DFT results

r2SCAN meta-GGA run on Ge (Fd-3m), 90° Shockley partial, Burgers vector 1/6⟨112⟩, line along ⟨110⟩, glide plane (111), core structure: glide set, with the double-period reconstruction, dipole array with cores 20 Å apart (remark: not checked against measurements) finished: smallest Ge-Ge bond distance in the core region = 2.40 Å, longest Ge–Ge bond length in the core = 2.58 Å